PBEsol (partly with r²SCAN force constants) + T-matrix run on zinc blende silicon carbide, Cl_i defect, charge state +1 (remark: not checked against measurements; the defect's scattering is probably a little low; a weak resonance can come from the cell's size; from a small supercell, whose images affect the defect strongly) finished: resonant frequency of phonon–defect scattering = 4.4 THz